DFT results

Q: What does HSE06 give for a tantalum-on-aluminum substitution in sapphire (Al2O3) (net spin 3 μB at charge -1 and 2 μB at charge -2) (remark: one vibration describes it poorly; from an extrapolated curve; such values missed their lab check)?
A: The dimensionless Huang–Rhys coupling constant S for the defect relaxing in charge state -2 from its charge -1 geometry is 52.